{"compound": "H3O⁺-mediated hydrolytic rupture of the Ta–N bond of the oxidized tantalum nitride surface model TaO(OH)2-NHTaO(OH)2 in aqueous acid", "system": "extra explicit H2O: 3, etchant: 1 mol/L, reaction type: hydrolysis", "method": "ωB97M-V/SMD//B3LYP-D4", "remark": "this method missed its lab check; includes the metal's uptake of water; the metal may hold too few waters; forms with a further bridge, which can be much lower, were left out", "ΔG of the reactant complex vs. separated reactants (25 °C) [kJ mol⁻¹]": -132.2, "free energy change from the separate reactants to the Ta-N bond-breaking transition state at 25 °C [kJ mol⁻¹]": -83.4, "Gibbs free energy change from the separated reactants to the product complex at 25 °C [kJ mol⁻¹]": -175.0}